Simulation summary

At the r²SCAN+rVV10 with HSE06 band edges level, the cubic Ni$_3$Si(110)/orthorhombic Sr$_2$Nb$_2$O$_7$(010) interface (remark: this method failed a lab check: a barrier's change between two metals on one substrate) shows an electron Schottky barrier of 0.139 eV and a hole Schottky barrier of 3.91 eV.
According to r²SCAN+rVV10 with HSE06 band edges, the cubic PrHg(100)/orthorhombic Bi$_2$MoO$_6$(100) interface (remark: this method failed a lab check: a barrier's change between two metals on one substrate; 4f levels left out) has an electron Schottky barrier of 0.151 eV and a hole Schottky barrier of 2.89 eV.
At the r²SCAN+rVV10 with HSE06 band edges level, monolayer ZrSe3 on Ti(10-11) (remark: the sheet didn't stay whole; this method failed a lab check: a barrier's change between two contacts, against spectra) shows an electron Schottky barrier of 0.109 eV and a hole Schottky barrier of 1.12 eV.
At the r²SCAN+rVV10 with HSE06 band edges level, P-3m1 PdTe2(0001) on R-3m CaCN2(01-12) (remark: this method failed a lab check: a barrier's change between two metals on one substrate) shows an electron Schottky barrier of 3.87 eV and a hole Schottky barrier of 0.981 eV.
At the r²SCAN+rVV10 with HSE06 band edges level, the cubic Cu(110)/tetragonal CuAlS$_2$(110) interface (remark: this method failed a lab check: a barrier's change between two metals on one substrate) shows an electron Schottky barrier of 1.72 eV and a hole Schottky barrier of 1.41 eV.
At the r²SCAN+rVV10 with HSE06 band edges level, the cubic Au(100)/cubic SrN$_2$O$_6$(100) interface, fit 2 (remark: this method failed a lab check: a barrier's change between two metals on one substrate) shows an electron Schottky barrier of 1.13 eV and a hole Schottky barrier of 4.65 eV.
At the r²SCAN+rVV10 with HSE06 band edges level, I4/mmm WSi2(001) on I-42d CuAlS2(101) (remark: this method failed a lab check: a barrier's change between two metals on one substrate) shows an electron Schottky barrier of 1.68 eV and a hole Schottky barrier of 1.45 eV.
At the r²SCAN+rVV10 with HSE06 band edges level, the cubic Sc$_3$InN(110)/tetragonal ZnGeAs$_2$(110) interface (remark: this method failed a lab check: a barrier's change between two metals on one substrate) shows an electron Schottky barrier of 0.597 eV and a hole Schottky barrier of 0.424 eV.
According to r²SCAN+rVV10 with HSE06 band edges, Pnma SrRuO3(010) on Pnma CaSnO3(010) (remark: this method failed a lab check: a barrier's change between two metals on one substrate) has an electron Schottky barrier of 1.40 eV and a hole Schottky barrier of 2.81 eV.
At the r²SCAN+rVV10 with HSE06 band edges level, the cubic SrPd$_2$(100)/monoclinic InGa$_3$N$_4$(010) [wurtzite (11-20)] interface (remark: this method failed a lab check: a barrier's change between two metals on one substrate) shows an electron Schottky barrier of 0.720 eV and a hole Schottky barrier of 1.47 eV.
According to r²SCAN with HSE06 band edges, Ni/AlGaAs$_2$(001) (remark: this method failed a lab check: a barrier's change between two contacts on one III–V crystal; this method failed a lab check: a barrier's change between two nitrides or other such compounds on Si or Ge) has an electron Schottky barrier of 0.957 eV and a hole Schottky barrier of 0.782 eV.
At the r²SCAN+rVV10 with HSE06 band edges level, the tetragonal Nb$_3$B$_2$(100)/monoclinic Y$_2$SiO$_5$(10$\bar{1}$) interface, fit 2 (remark: this method failed a lab check: a barrier's change between two metals on one substrate) shows an electron Schottky barrier of 1.57 eV and a hole Schottky barrier of 4.99 eV.
At the r²SCAN+rVV10 with HSE06 band edges level, the interface between Rh(111) and CaF$_2$(110) shows an electron Schottky barrier of 4.65 eV.
According to r²SCAN+rVV10 with HSE06 band edges, the hexagonal SrPd$_5$(10$\bar{1}$0)/tetragonal PbTiO$_3$(100) interface (remark: this method failed a lab check: a barrier's change between two metals on one substrate) has an electron Schottky barrier of 0.304 eV and a hole Schottky barrier of 2.55 eV.
At the r²SCAN+rVV10 with HSE06 band edges level, Mo(111)/single-layer α-In$_2$Se$_3$ (tetrahedral In down) (remark: the sheet didn't stay whole; this method failed a lab check: a barrier's change between two contacts, against spectra) shows an electron Schottky barrier of 0.419 eV and a hole Schottky barrier of 1.12 eV.
According to r²SCAN+rVV10 with HSE06 band edges, the cubic SrTl(100)/tetragonal CuPN$_2$(110) interface, fit 3 (remark: this method failed a lab check: a barrier's change between two metals on one substrate) has an electron Schottky barrier of 2.13 eV and a hole Schottky barrier of 1.16 eV.
At the r²SCAN+rVV10 with HSE06 band edges level, the interface between Co(0001) and LiCl(001) shows an electron Schottky barrier of 3.75 eV.
At the r²SCAN+rVV10 with HSE06 band edges level, VSe$_2$/single-layer arsenene (remark: this method failed a lab check: a barrier's change between two contacts, against spectra) shows an electron Schottky barrier of 1.34 eV and a hole Schottky barrier of 0.766 eV.
At the r²SCAN+rVV10 with HSE06 band edges level, the TiSi$_2$(010) [Fddd]/tetragonal Nd$_2$O$_2$Te(103) interface, fit 2 (remark: this method failed a lab check: a barrier's change between two metals on one substrate; 4f levels left out) shows an electron Schottky barrier of 0.834 eV and a hole Schottky barrier of 1.34 eV.
According to r²SCAN+rVV10 with HSE06 band edges, the hexagonal TaSi$_2$(10$\bar{1}$0)/monoclinic Cu$_2$SiSe$_3$(010) interface (remark: this method failed a lab check: a barrier's change between two metals on one substrate) has an electron Schottky barrier of 0.836 eV and a hole Schottky barrier of 0.577 eV.
According to r²SCAN+rVV10 with HSE06 band edges, the hexagonal Zr(0001)/cubic InSb(111)A interface (remark: this method failed a lab check: a barrier's change between two metals on one substrate) has an electron Schottky barrier of 0.0147 eV and a hole Schottky barrier of 0.0741 eV.
According to r²SCAN+rVV10 with HSE06 band edges, the cubic TiRu(111)/monoclinic Ba$_2$Bi$_2$O$_5$(10$\bar{1}$) interface (remark: this method failed a lab check: a barrier's change between two metals on one substrate) has an electron Schottky barrier of -0.0847 eV and a hole Schottky barrier of 2.81 eV.
At the r²SCAN+rVV10 with HSE06 band edges level, the interface between Re(0001) and Li$_3$PO$_4$(110) shows an electron Schottky barrier of 4.33 eV.
At the r²SCAN+rVV10 with HSE06 band edges level, the cubic Au(111)/rhombohedral ZnTiO$_3$(0001) interface (remark: this method failed a lab check: a barrier's change between two metals on one substrate) shows an electron Schottky barrier of 2.44 eV and a hole Schottky barrier of 2.32 eV.